Task: estimate the transition-state theory on rev-vdW-DF2//r²SCAN+rVV10 result for the reaction [C6H18NSi2]* + MoO2Cl2 → Cl* + [C6H18NSi2]MoO2Cl* at a full inhibitor layer of hexamethyldisilazane (bound by SiMe3(NHSiMe3) → Si2C6H18N* + ½ H2; 1.7 per nm²) on clean (100) surface of TiN (1.78 nm² cell, gas at 10 Pa) (remark: not checked against measurements; a lower path may exist; from a constrained structure, not a true saddle; in the adsorbed product the ligand only bridges to the surface; its electronic state is in doubt; the top may be a constrained point on the way into the layer; with estimated vibrations).
Answer: log10 of the reverse rate constant in s⁻¹ at 400 °C -4.1

Q: What does transition-state theory on rev-vdW-DF2//r²SCAN+rVV10 give for the reaction Hf(OiPr)4 → Hf(OiPr)3* + OiPr* (Hf(OiPr)4 = tetraisopropoxohafnium) at a full inhibitor layer of acetylacetone (enol) (bound by Hacac → C5H7O2* + ½ H2; 2.7 per nm²) on bare (111) face of copper (1.48 nm² cell, gas at 10 Pa) (remark: not checked against measurements; a product has no bond to the surface, and might desorb; an unconfirmed saddle; includes a rearrangement of the surface; the inhibitors move aside, over an unknown barrier; with estimated vibrations)?
A: The log10 of the reverse rate constant in s⁻¹ at 250 °C is 0.5.